cubic SnNi4Y (311) surface (F-43m), non-spin-polarized / r2SCAN / surface energy γ: 1.61 J/m²
tetragonal InTaRh2 (112) surface (I4/mmm) / r2SCAN / surface energy γ: 1.61 J/m²
monoclinic PbBaS4 (20-3) surface (C2) / r2SCAN / surface energy γ: 0.29 J/m²
tetragonal Ga2Pd2Ca (001) surface (I4/mmm) / PBEsol / surface energy γ: 1.08 J/m²
orthorhombic GaBeSiN3 (101) surface (C222) / r2SCAN / surface energy γ: 2.36 J/m²
hexagonal CuMgLa (11-20) surface (P-62m) / r2SCAN / surface energy γ: 0.94 J/m²
rhombohedral Ir2Ba3O9 (10-14) surface (R-3c) / r2SCAN / surface energy γ: 0.67 J/m²
orthorhombic ordered K0.5Na0.5P (101) surface (P212121) / r2SCAN / surface energy γ: 0.27 J/m²
AcNi2As2 (Pnma), (113) surface, no spin / PBEsol / surface energy γ: 1.23 J/m²
ZnPo (F-43m), (100) surface / r²SCAN+rVV10 / surface energy γ: 0.43 J/m²
La6Cu5Sb8 (I-4), (121) surface / PBEsol / surface energy γ: 1.04 J/m²
tetragonal SnCa2O2 (001) surface (P4/nmm) / r²SCAN+rVV10 / surface energy γ: 0.27 J/m²
Hf2Ta4Rh5Ir2Sb7 (P1), (11-1) surface / r2SCAN (remark: may be polar) / surface energy γ: 1.81 J/m²
tetragonal LuB2C2 (001) surface (P4/mbm) / r2SCAN / surface energy γ: 1.73 J/m²
AgSbO3 (Fd-3m), (111) surface / r2SCAN (remark: may be polar) / surface energy γ: 1.19 J/m²
trigonal GaTeBr (11-22) surface (P3m1) / r²SCAN+D4 / surface energy γ: 0.34 J/m²